Computed values

## bare, unpassivated (101) surface of the anatase polymorph of TiO$_2$, Cl atom (bonded to Cl) of intact adsorbed Cl2, coverage 0.86 per nm²
PBEsol ΔSCF on r2SCAN+rVV10 geometries results
remark: its lab check passed, but had no case like this; less sure, as electrons probably drifted into a level that the hole pulls down
BE(Cl 2p3/2) relative to E$_{vac}$ of the surface prior to adsorption (single-line experimental calibration): 206.35 eV

## bare (10$\bar{1}$0) facet of hexagonal wurtzite ZnO, Cl atom (in ClMoO2; bonded to Mo, and to Zn of the surface) of reacted MoO2Cl2 (split into ClMoO2 (on O and Zn) and Cl (on Zn)), coverage 0.75 per nm²
HSE06 ΔSCF on r2SCAN+rVV10 geometries results
remark: its lab check passed, but had no case like this; other products may be lower
BE(Cl 2p3/2) relative to E$_{vac}$ of the surface prior to adsorption (single-line experimental calibration): 203.90 eV

## AlN (0001) face with adsorbed fluorine (F/top-layer Al atomic ratio = 0.75), Cl atom (bonded to Si, and to Al of the surface; one of 2 alike) of intact adsorbed SiH2Cl2, coverage 1.00 per nm²
PBEsol ΔSCF on r2SCAN+rVV10 geometries results
remark: its lab check passed, but had no case like this; the slab has an unscreened polarization field; the slab's own field lowers the top's lines by roughly 0.55 eV against the substrate's; at best metastable, as a reacted form is lower; a bond of the surface opens
BE(Cl 2p3/2) relative to E$_{vac}$ of the surface prior to adsorption (single-line experimental calibration): 206.78 eV

## hydroxylated ($\bar{1}$11) surface of monoclinic HfO$_2$ (2.3 terminal OH/nm², 2.3 bridging OH/nm², 2.3 H$_2$O/nm²), Cl atom (bonded to Hf of the surface; accepting an H bond from O; Cl-surface Hf 2.60 Å) of reacted Si2Cl6 (split into Cl4Si2 (on O) and 2 × Cl (on Hf)), coverage 0.76 per nm²
HSE06 ΔSCF on r2SCAN+rVV10 geometries results
remark: its lab check passed, but had no case like this; other products may be lower
BE(Cl 2p3/2) relative to E$_{vac}$ of the surface prior to adsorption (single-line experimental calibration): 203.16 eV

## bare cubic TaN(100), distorted, Cl atom (in ClSi; bonded to Si, and to Ta of the surface) of reacted SiCl2 (split into ClSi (on N and Ta) and Cl (on Ta)), coverage 0.65 per nm²
PBEsol ΔSCF on r2SCAN+rVV10 geometries results
remark: its lab check passed, but had no case like this; the thin slab distorts; the surface is metastable, as it has a lower form; includes a rearrangement of the slab; the slab is probably too thin, so it may be 0.4 eV off; other products may be lower
Cl 2p3/2 BE (vs. E$_F$, one-point calibration to experiment): 199.44 eV

## bare Mo(110) surface, Cl atom (bonded to W) of intact adsorbed WOCl4, coverage 0.89 per nm²
r2SCAN ΔSCF on r2SCAN+rVV10 geometries results
remark: its lab check passed, but had no case like this; partly dissociated, with a bond stretched by over 18%; at best metastable, as a reacted form is lower; a charge-transfer final state, so the main line may lie higher
Cl 2p3/2 BE (vs. E$_F$, one-point calibration to experiment): 197.73 eV

## (0001) surface of β-Si$_3$N$_4$ with NH$_2$ and NH coverages of 6.0 and 6.0 nm⁻², Cl atom (in a molecule with no bond to the surface; bonded to Cl) of intact adsorbed Cl2, coverage 0.67 per nm²
HSE06 ΔSCF on r2SCAN+rVV10 geometries results
remark: its lab check passed, but had no case like this; less sure, as electrons probably drifted into a level that the hole pulls down; a charge-transfer final state, so the main line may lie higher
BE(Cl 2p3/2) relative to E$_{vac}$ of the surface prior to adsorption (single-line experimental calibration): 202.40 eV

## dimerized Si(100) (2×1) fully covered by OH/H pairs, one per dimer, with the OH groups in line along one side of the row, Cl atom (in Cl2S, which has no bond to the surface; bonded to S; one of 2 alike) of reacted SOCl2 (split into Cl2S (with no bond to the surface) and O (on Si)), coverage 0.85 per nm²
r2SCAN ΔSCF on r2SCAN+rVV10 geometries results
remark: its lab check passed, but had no case like this; the surface is metastable, as it has a lower form; other products may be lower; less sure, as electrons probably drifted into a level that the hole pulls down
BE(Cl 2p3/2) relative to E$_{vac}$ of the surface prior to adsorption (single-line experimental calibration): 204.75 eV